Simulation summary

| formula | space group | system | functional | remark | result |
|---|---|---|---|---|---|
| Rb₂NbO₃F(100) slab | I4mm | thickness t = 8.0 Å | r2SCAN | - | γ_surf 0.5 J m-2 |
| Ag₂SnSe₂Te | Cmc2₁ | - | HSE06 | - | volume 30 Å³ per atom |
| Ti₂VSn₂S₁₀ | C2/m | free-standing 2D crystal, thickness 1 layer | r2SCAN+D3(BJ) | - | conduction band minimum below the vacuum level 6.2 eV |
| Ta2Pt | I4/mmm | - | PBEsol | - | calculated E_g 0.0 eV |
| InB₃N₄ | P3m1 | - | MACE-MPA-0 (machine-learned potential) | doubtful: it relaxed to a cell whose proportions differ from the given one's by over 8% | volume 8 Å³ per atom |
| Ti₄N₃(112̄0) slab | R3̄m | thickness t = 5.9 Å | r2SCAN | - | calculated E_g 0.0 eV |
| strontium dioxide(100) slab | Cmcm | thickness t = 7.7 Å | HSE06 | - | average nearest-neighbor distance 1.801 Å; slab thickness between the outermost nuclei 6.436 Å; shortest interatomic distance 1.475 Å |
| Sc₆ZrSe₈ | I4/mmm | S_Se (6-fold site), 1 of 16 replaced | HSE06 | - | ΔE_sub -0.8 eV |
| Sc2IrPt | Cmmm | neutral H interstitial, 32-atom cell | HSE06 | - | DOS near E_F (about ±0.4 eV) 0.353 states/eV per atom |
| Sr₃HfFe₂O₉ | P3̄m1 | Ru_Fe, 1 of 6 replaced | r2SCAN+rVV10 | - | ΔE_sub 0.7 eV |
| Sc₆FeSe₂ | P6̄2m | - | HSE06 | - | calculated E_g 0.0 eV |
| Au₄Ag₃In₂ | - | thin (001)-oriented layer, thickness ≈ 8 Å, indices referred to the ordered cell, Sn substituted for the outermost Ag | PBEsol | - | calculated E_g 0.0 eV |